Computed values

WC predicts that Pd₂PtTi [#123] (at the lattice parameters of HfPtPd₂) (remark: doubtful: the average over energy may be far from the value at the Fermi level itself, and can even change the other way) has a density of states within about 0.2 eV of the Fermi energy of 0.516 states/eV per atom and a mean magnitude of the group velocity on the Fermi surface of 2.076 10⁵ m/s.